First-principles data

Compound; Symmetry; System; Functional; Remark; Result
a free-standing (011) film of 8 cation layers cut from polar orthorhombic (Pca21) ZrO2; -; polar axis c, with 3 × (O replaced by 2 F) on each face per 38 Å² cell; one-shot HSE06 on r2SCAN+rVV10 orbitals and geometries; "not checked against measurements; the k-mesh can miss a band edge"; "electron affinity (polarization's positive face) 4.10 eV; electron affinity (polarization's negative face) 4.47 eV"
InAl3As4; P-43m; Na on In's site, an ordered alloy; HSE06; -; "distance from the Na atom to its nearest neighbour, As (charge 0) 2.71 Å; displacement of the Na atom from the lattice site (charge 0) 0.27 Å; distance from the Na atom to its nearest neighbour, As (charge -1) 2.67 Å; displacement of the Na atom from the lattice site (charge -1) 0.20 Å; distance from the Na atom to its nearest neighbour, As (charge -2) 2.65 Å; displacement of the Na atom from the lattice site (charge -2) 0.02 Å"
hydroxylated monoclinic HfO2(001), with 7.6 bridging OH per nm²; -; "band of the bend of OH bonded to two Hf (the highest in wavenumber of 4 such; 2 modes per cell) at the reacting site after the step O-H* + O-HfCl3* → (O)2HfCl2* + HCl (earlier: HfCl4 binds at O-H and loses Cl as HCl; one surface proton had also moved), 1.1 nm² cell"; rev-vdW-DF2; "such values missed their lab check in r2SCAN+rVV10; the product may have lower forms"; harmonic wavenumber (intensity-weighted mean) 1142 cm-1
4H-SiC; -; boron-germanium pair (B_Si–Ge_Si), 4H polytype, charge 0, spin 1/2, on the hexagonal site of Si and the hexagonal site of Si, about C1 symmetry, nucleus: B with 3 C at 1.64 to 1.67 Å, part of the defect, 2.42 Å from the atom with the most spin; r2SCAN on HSE06 geometries; -; "quadrupole coupling eQVzz/h of ¹¹B 3.76 MHz; net spin on the atom (in its Voronoi cell) 0.015 electrons"
otherwise H-covered Si(001)-2×1 with a top layer of Ge; -; band of the scissor of SiH2 bonded to two Ge (one mode per cell) at the reacting site before the step SiH2* → Si* + H2(g) (bridging the two atoms of one dimer (Ge and Ge)), slab model with a cell area of 2.4 nm²; PBEsol; -; harmonic wavenumber 835 cm-1
amorphous Ga-Zn mixed oxide with a molar Ga-to-Zn ratio of 1:5; -; Zn atom (bonded to 4 O at 1.94 to 2.05 Å) (the higher in coupling of 2 such), quenched structure 6, no defects; HSE06 on r2SCAN geometries; "such values missed their lab check; a learned potential made the glass; the sign means little, as η is near 1"; quadrupole coupling C_Q of ⁶⁷Zn 22.0 MHz
hydroxylated α-Al2O3(0001) slab carrying 15.3 bridging OH groups per square nanometer of surface; -; "Cl atom (in Cl4Ta; bonded to Ta; accepting an H bond from O; one of 4 alike) of the adsorbed product of the step O-H* + TaCl5 → O-TaCl4* + HCl, adsorption density 0.73 nm⁻²"; HSE06 ΔSCF on r2SCAN+rVV10 geometries; "not checked against measurements; the product may have lower forms"; core-level Cl 2p3/2 binding-energy shift (relative to Cl bonded to Ta in gaseous TaCl5, a mean over 5 such atoms) -3.55 eV
Mn on the Si site at the coincidence interface between tetragonal WSi2(110) and Ti-terminated TiN(111); -; one solute per 0.71 nm² of interface, lattice-matched at 4:9 surface cells with a 0.2° twist, mismatch strain of 1.2% and 0.4% taken up by TiN; r2SCAN; "not checked against measurements; an idealized interface, with no sites tried inside the TiN"; segregation energy from a substitutional site in bulk WSi2 (negative if bound) (most stable site) -0.34 eV
amorphous In-Zn mixed oxide with a molar In-to-Zn ratio of 1:1; -; "O atom (bonded to 1 In and 3 Zn; 2.77 Å from the defect) at an O vacancy (charge +2; the missing O was bonded to 1 In and 2 Zn; nearest metals Zn at 2.1 Å, Zn at 2.1 Å, In at 2.5 Å, In at 3.4 Å and Zn at 3.5 Å)"; LAK on r2SCAN geometries; "such values missed their lab check; a learned potential made the glass"; quadrupole coupling C_Q of ¹⁷O 1.97 MHz
the reaction CH2CHNCH* → CHCHNCH* + H* on Al-terminated NiAl(100); -; -; optB88-vdW//rev-vdW-DF2; not checked against measurements; reaction energy (each species adsorbed separately) -0.33 eV
amorphous In-Ga mixed oxide with a molar In-to-Ga ratio of 1:1; -; "O atom (bonded to 4 In; 3.54 Å from the defect) at interstitial H (charge +1; as a hydroxyl; nearest metals Ga at 2.4 Å, In at 2.6 Å, In at 2.6 Å, In at 2.7 Å and In at 2.9 Å)"; HSE06 on r2SCAN geometries; "such values missed their lab check; a learned potential made the glass"; quadrupole coupling C_Q of ¹⁷O 1.60 MHz
the aqueous oxidation of the Ge-H bond of GeH(SiH3)2-H (a cluster model of SiGe) by H2O2 with NH3; -; 3 further explicit waters, etchant at 1 mol/L, its parts already together, one-step oxidation; ωB97M-V/C-PCM//B3LYP-D4; "this method missed its lab check; B3LYP-D4 and ωB97M-V disagree, so the saddle may be misplaced; probably too high, as this functional overestimates saddles with a long O-O bond; ωB97M-V's barriers for Ge and SiGe are far above those from measured etch rates"; "Gibbs energy barrier at 25 °C (largest rise from the reactants or any minimum reached first) 166.3 kJ/mol; log10 of the Eyring rate per bond in s⁻¹ (25 °C, 1 mol/L of preassociated etchant) -16.3"